Simulation summary

| Compound | Symmetry | Theory | Mean atomic volume [Å3/atom] |
|---|---|---|---|
| PbSiGe2 | Amm2, orthorhombic | PBEsol | 26.0 |